Simulation summary

Calculations on Cs$_3$B$_6$H$_{12}$S$_4$Br (space group P6$_3$mc, no. 186) with r²SCAN yield a n$_o$ of 1.713 and a n (E ∥ c) of 1.716.
Calculations on Ga2TiO5 (space group P21) with r²SCAN yield a refractive index with the optical electric field at polar angle 22° from the z-axis and azimuthal angle 180° from the x-axis of 2.065, a n (E ∥ b) of 2.080 and a refractive index with the optical electric field at polar angle 68° from the z-axis and azimuthal angle 0° from the x-axis of 2.088.
With r²SCAN, we obtain for Ta$_9$VO$_{25}$ (space group I$\bar{4}$, no. 82) a n$_o$ of 2.203 and a n (E ∥ c) of 2.117.
Calculations on PrP$_3$O$_9$·3H$_2$O (space group P$\bar{6}$, no. 174) with r²SCAN yield a n$_o$ of 1.570 and a n (E ∥ c) of 1.620.
With r²SCAN, we obtain for YBiMg$_2$O$_6$ (space group R3, no. 146) a n$_o$ of 2.066 and a n (E ∥ c) of 2.012.
Calculations on RbMgAsO4·6H2O (space group Pmn21) with r²SCAN yield a refractive index n$_a$ (E ∥ a) of 1.526, a n (E ∥ b) of 1.527 and a n (E ∥ c) of 1.527.
With r²SCAN and r²SCAN+rVV10, we obtain for Ag$_2$CdSiTeSe$_3$ (space group Cm, no. 8) a n (E ∥ b) of 2.747, a refractive index with the optical electric field at polar angle 49° from the z-axis and azimuthal angle 180° from the x-axis of 2.765 and a refractive index with the optical electric field at polar angle 41° from the z-axis and azimuthal angle 0° from the x-axis of 2.833.
With r²SCAN, we obtain for ZnBeSe$_2$ (space group I$\bar{4}$2d, no. 122) a n$_o$ of 2.460 and a n (E ∥ c) of 2.427.
With r²SCAN, we obtain for SrCaMgSbAs (space group Cmc2$_1$, no. 36) a refractive index n$_a$ (E ∥ a) of 2.907, a n (E ∥ b) of 2.898 and a n (E ∥ c) of 2.850.
Calculations on CaLaGa3O7 (space group Cmm2) with r²SCAN yield a refractive index n$_a$ (E ∥ a) of 1.829, a n (E ∥ b) of 1.877 and a n (E ∥ c) of 1.869.
Calculations on Ag2CdSiSeS3 (space group Cm) with r²SCAN yield a n (E ∥ b) of 2.452, a refractive index with the optical electric field at polar angle 50° from the z-axis and azimuthal angle 180° from the x-axis of 2.482 and a refractive index with the optical electric field at polar angle 40° from the z-axis and azimuthal angle 0° from the x-axis of 2.515.
Calculations on Cu$_3$NbTe$_3$S (space group R3m, no. 160) with r²SCAN and r²SCAN+rVV10 yield a n$_o$ of 3.005 and a n (E ∥ c) of 2.840.
Calculations on TlBiP$_2$S$_6$ (space group P2$_1$, no. 4) with r²SCAN yield a refractive index with the optical electric field at polar angle 57° from the z-axis and azimuthal angle 180° from the x-axis of 2.523, a n (E ∥ b) of 2.575 and a refractive index with the optical electric field at polar angle 33° from the z-axis and azimuthal angle 0° from the x-axis of 2.597.
Calculations on Na$_3$Ca$_3$GaP$_4$ (space group P6$_3$mc, no. 186) with r²SCAN yield a n$_o$ of 2.546 and a n (E ∥ c) of 2.673.
Calculations on CaZrSi2O7 (space group C2) with r²SCAN yield a refractive index with the optical electric field at polar angle 17° from the z-axis and azimuthal angle 180° from the x-axis of 1.753, a n (E ∥ b) of 1.790 and a refractive index with the optical electric field at polar angle 73° from the z-axis and azimuthal angle 0° from the x-axis of 1.799. Experimentally, CaZrSi2O7 (C2) has a refractive index of 1.736 (gittinsite, at 589 nm).
Calculations on LaYV$_2$O$_8$ (space group I$\bar{4}$m2, no. 119) with r²SCAN yield a n$_o$ of 1.921 and a n (E ∥ c) of 2.116.
Calculations on Zn5TeSe4 (space group R3m) with r²SCAN yield a n$_o$ of 2.604 and a n (E ∥ c) of 2.596.
Calculations on AgAlS2 (space group Pna21) with r²SCAN yield a refractive index n$_a$ (E ∥ a) of 2.255, a n (E ∥ b) of 2.293 and a n (E ∥ c) of 2.308. Measurements on AgAlS2 (chalcopyrite, I-42d) find a refractive index of 2.3.
With r²SCAN, we obtain for CsNa$_2$Be$_6$(BO$_3$)$_5$ (space group C2, no. 5) a refractive index with the optical electric field at polar angle 65° from the z-axis and azimuthal angle 180° from the x-axis of 1.536, a n (E ∥ b) of 1.543 and a refractive index with the optical electric field at polar angle 25° from the z-axis and azimuthal angle 0° from the x-axis of 1.582.
Calculations on gamma-Hf(H$_2$PO$_4$)(PO$_4$)·2H$_2$O with r²SCAN and r²SCAN+rVV10 yield a refractive index n$_z$ for z-polarised light of 1.547, a n (E ∥ b) of 1.556 and a refractive index n$_a$ (E ∥ a) of 1.599.
Calculations on In7Te10 (space group R32) with r²SCAN and r²SCAN+rVV10 yield a n$_o$ of 2.865 and a n (E ∥ c) of 2.976.
Calculations on Ag3ZrF7 (space group Cm) with r²SCAN yield a refractive index with the optical electric field at polar angle 61° from the z-axis and azimuthal angle 0° from the x-axis of 1.699, a n (E ∥ b) of 1.718 and a n (E ∥ c) of 1.734.
Calculations on 4H-SnS$_2$ (space group P6$_3$mc, no. 186) with r²SCAN and r²SCAN+rVV10 yield a n$_o$ of 2.726 and a n (E ∥ c) of 2.257. Measurements on SnS2 (P-3m1) find a refractive index of 2.85 (in the basal plane) and a refractive index of 2.16 (along c).
Calculations on 3R-ZrCl2 (space group R3m) with r²SCAN and r²SCAN+rVV10 yield a n$_o$ of 3.379 and a n (E ∥ c) of 1.929.